DFT results

HSE06 (relaxed in HSE06) + transition-state theory with r2SCAN prefactors predicts that O-vacancy defect in an a-Ga-Zn-O film composition of Ga:Zn = 2:1 (atomic) (168-atom sample no. 3) (remark: a learned potential made the glass; not checked against measurements) has a defect diffusivity at 100 °C in charge state +2, as log10(D in cm²/s) of -25.1, a defect diffusivity at 200 °C in charge state +2, as log10(D in cm²/s) of -19.8, a defect diffusivity at 300 °C in charge state +2, as log10(D in cm²/s) of -16.4 and a defect diffusivity at 400 °C in charge state +2, as log10(D in cm²/s) of -14.1.

r2SCAN+rVV10 gives barium-doped tetragonal Hf0.5Zr0.5O2 (space group P42/nmc) with Ba on 3.12% of its cation sites and compensating vacancies on 1.56% of its O sites (stress-free, one quasi-random Zr16Hf15BaO63 cell) (remark: this method missed its lab check; the tetragonal cell is distorted, and is tetragonal only on average) a ⟨ε^S⟩, static relative permittivity of 31.7, a smallest principal component of the clamped static dielectric tensor of 25.6, a second-largest principal static permittivity at constant strain of 31.9 and a maximum principal static dielectric constant, strain-clamped of 37.6.

ωB97M-V without VV10//ωB97X-D3(BJ) gives gaseous Ru(CO)4 (name: tetracarbonylruthenium) a dipole moment of 1.24 D.

r2SCAN+rVV10 gives Zn0.67Mg0.33O in the flat-layer P6_3/mmc-type hexagonal structure (planarity imposed), cation sites 2.08% occupied by Ti and 2.08% vacant for charge neutrality (stress-free, one quasi-random Zn30Mg16TiO48 cell) an effective coordination number of O of 4.5 and a mean interatomic distance from O to its bonded neighbors of 2.026 angstrom.

harmonic transition-state theory on r2SCAN+rVV10//rev-vdW-DF2 gives the elementary step SiH2SiH2* → 2 SiH2* on TiSi(210) with Si termination (indexed with b < c < a) (remark: the same calculation in rev-vdW-DF2 missed its lab check on barriers; the saddle has no imaginary mode on a rigid slab) a log10 k_fwd (s⁻¹) at 200 °C of 3.3, a log10 k_fwd (s⁻¹) at 300 °C of 5.0, a log10 k_fwd (s⁻¹) at 400 °C of 6.2 and a common logarithm of the rate constant of the back reaction in s⁻¹ per site, at 300 °C and unit coverages of 8.7.

optB86b-vdW predicts that a bilayer of MoSSe (S-Mo-Se from the bottom) on MoSe2 midway between AbA BaB and AbA CbC stacking (sites lettered from the bottom, anions in capitals, strained to a common lattice) (remark: not checked against measurements; sensitive to the choice of valence shells) has a total energy relative to the AbA BaB configuration of 21.19 meV per unit cell and an interlayer distance between facing atomic planes of 3.221 angstrom.

B2GP-PLYP-D3(BJ)//ωB97X-D3(BJ) gives the gas-phase dissociative ionization e⁻ + BHI → BI⁺ + H + 2 e⁻ (remark: not checked against measurements) a thermochemical onset at 0 K of 12.02 eV.

transition-state theory with Eckart tunneling on r2SCAN-D4//ωB97X-D3(BJ) predicts that the vapor-phase conversion of IrCl(CO)3 into IrH(SiH3)Cl(CO)3 via SiH4 oxidative addition (remark: the same calculation in ωB97M-V missed its lab check on rates; may be far slower at low pressure) has a log10 of the high-pressure-limit rate constant (cm³ molecule⁻¹ s⁻¹) at 100 °C of -14.2, a log10 of the high-pressure-limit rate constant (cm³ molecule⁻¹ s⁻¹) at 200 °C of -13.9, a log10 of the high-pressure-limit rate constant (cm³ molecule⁻¹ s⁻¹) at 300 °C of -13.7 and a log10 of the high-pressure-limit rate constant (cm³ molecule⁻¹ s⁻¹) at 400 °C of -13.6.

r2SCAN predicts that an O atom (bonded to 2 Ga and 2 Zn at 1.93 to 2.06 Å) in amorphous InGaZnO4 generated with a cooling rate of 3 K/ps (defect-free, quenched sample 4) (remark: such values missed their lab check; a learned potential made the glass) has a ¹⁷O quadrupole coupling C_Q (eQV_zz/h) of 3.12 MHz and an asymmetry ηQ of the quadrupole coupling tensor of 0.60.

PBEsol predicts that the B step (close-packed, with a triangular microfacet) on the (111) surface of Cu [Fm-3m] (unreconstructed, one layer high, from the vicinal (221) surface with terraces 7.3 Å wide) has a drop in ledge energy per repeat length on geometry optimization of 42 meV, a number of extra broken bonds per step period relative to the terraces (3.03 Å cutoff) of 2, a repeat distance along the step of 2.52 angstrom and a height difference between adjacent terraces of 2.06 angstrom.

scalar-relativistic r2SCAN gives a neutral Sc atom interacting with a neutral I atom in vacuum (lowest electronic state found) an energy of the next electron configuration found above the lowest at 2.2 Å separation of 0.14 eV and an energy of the next electron configuration found above the lowest at 2.4 Å separation of 0.36 eV.

r2SCAN predicts that substitutional Zn at the Al site of the Σ5 (310)[001] symmetric tilt grain boundary in CsCl-type RuAl (one solute atom per 0.84 nm²) (remark: not checked against measurements) has a Δ(2γ_int) per solute atom in the Rice-Wang model, solute at its most stable site on either fracture surface (negative = embrittling) of -0.17 eV, a W_sep(segregated) − W_sep(clean), solute at the lowest-energy site on either fracture surface of -0.03 J/m2 and an E_seg^FS (substitutional in bulk RuAl → lowest-energy site on either fracture surface, negative = bound) of -0.86 eV.

RPBE on r2SCAN geometries predicts that a zinc interstitial in TiAlN2 [I4_1/amd] (an ordered alloy) (remark: not checked against measurements) has an impurity formation energy of Zn with μ_Zn = E_bulk(Zn) of 9.14 eV.

r2SCAN predicts that an O atom (neighbours Zn at 1.95 Å (which has 4 O), Zn at 1.98 Å (4 O), Zn at 2.04 Å (5 O), In at 2.21 Å (4 O); 3.39 Å from the defect) at an O vacancy (charge +1; the missing O was bonded to 1 In, 1 Ga and 2 Zn; nearest metals Ga at 1.9 Å, In at 2.0 Å, Zn at 2.0 Å, Zn at 2.8 Å and Zn at 2.9 Å) in amorphous multicomponent oxide with In, Ga and Zn cations in a mole ratio of 5:1:6 (remark: a learned potential made the glass; it may ionize in a larger cell; this form is never the stable one in HSE06) has a Ns↑ − Ns↓ in the atom's PAW sphere of 0.004 electrons and a p-orbital spin population in the atom's PAW sphere of 0.043 electrons.

scalar-relativistic CCSD(T) predicts that a neutral Ru atom interacting with a neutral Sn atom in vacuum (lowest electronic state found, spin-unrestricted) (remark: unlike r2SCAN's) has a net number of unpaired electrons at 1 Å of 0.00, a net number of unpaired electrons at 1.1 Å of 0.00, a net number of unpaired electrons at 1.2 Å of 0.00 and a net number of unpaired electrons at 1.5 Å of 2.

r2SCAN+rVV10 gives Zn0.67Mg0.33O in the flat-layer P6_3/mmc-type hexagonal structure (planarity imposed), cation sites 12.5% occupied by Ga and 6.25% vacant for charge neutrality (stress-free, one quasi-random Zn23Mg16Ga6O48 cell) an effective coordination number of O of 4.3 and a mean interatomic distance from O to its bonded neighbors of 2.007 angstrom.